| Compound | Symmetry | Functional | Result |
|---|---|---|---|
| rhombohedral Y3ScRh8 | R3m | DFT-r2SCAN | average Bader volume of Y 14.5 Å^3; average Bader volume of Sc 11.4 Å^3; average Bader volume of Rh 19.0 Å^3 |
| cubic CrMnFeGe | F-43m | DFT-r2SCAN | ħω_p (intraband, unscreened) 3.26 eV; ħω of the lowest plasmon 19.54 eV; solar absorptance α_s (opaque) 53 %; visible light transmission (VLT) through a 10 nm film 18 %; mean imaginary part of the interband dielectric function from 800 to 2500 nm 12 |
| orthorhombic BaSr4S5 | Immm | r2SCAN+rVV10 | electric field gradient V_zz at Ba 4.52 ×10²¹ V/m²; Ba-site field-gradient asymmetry parameter 0.95; Ba NQCC (absolute value) 25.8 MHz; highest ν_NQR(Ba) 14.7 MHz |
| monoclinic AgMn2SnCl8 | P2/m | DFT-HSE06 | magnitude of the largest Mn magnetic moment within atomic spheres 4.46 μ_B; magnitude of the largest Sn magnetic moment within atomic spheres 0.23 μ_B |
| monoclinic Mn2Pd8In | C2/m | DFT-r2SCAN | In 5p electron count per atom (filled states) 2.0; mean energy of the filled indium 5p states measured from the Fermi level -3.67 eV |
| orthorhombic KF·2H2O | Pmc2_1 | r2SCAN + spin-orbit coupling | spin splitting of the valence band 0.00 meV; conduction-band spin splitting 0.00 meV |
| rhombohedral MgHf(SO4)3 | R3c | DFT-r2SCAN | energy above hull (E_hull) 0.0 meV/atom; cohesive energy (E_coh) 5.11 eV per atom; density ρ 3.31 g/cm³; ΔE_f with SOC -2.107 eV per atom |
| monoclinic Sr3Zn4In2 | C2/m | DFT-r2SCAN | ħω_p (intraband, unscreened) 3.59 eV; smallest eigenvalue of the unscreened plasma frequency tensor 3.10 eV; ħω of the lowest plasmon 10.79 eV; −Re(ε)/Im(ε) at a wavelength of 633 nm 0.76; solar absorptance α_s (opaque) 38 %; visible light transmission (VLT) through a 10 nm film 37 % |
| Rb2Zn3S4 | Ibam | DFT-r2SCAN | E(VB) − E(VB−1) 0.00 eV |
| Sr2ReO3N | Cmcm | DFT-r2SCAN | Drude plasma frequency 2.99 eV; RMS Fermi velocity 4.16 ×10⁵ m/s; ρλ 27.8 ×10⁻¹⁶ Ω m²; lowest Drude plasma frequency 0.73 eV; highest plasma frequency ω_p in any direction 4.44 eV; ρλ product along the best axis 14.4 ×10⁻¹⁶ Ω m² |
| Rb2Li2TiS4 | P42/mcm | r2SCAN+rVV10 | energy above hull (E_hull) 0.0 meV/atom; cohesive energy (E_coh) 4.05 eV per atom; density ρ 2.69 g/cm³ |
| cubic perovskite SrGeO3 | - | DFT-r2SCAN | average Bader volume of Sr 14.5 Å^3; average Bader volume of Ge 5.9 Å^3; average Bader volume of O 11.5 Å^3 |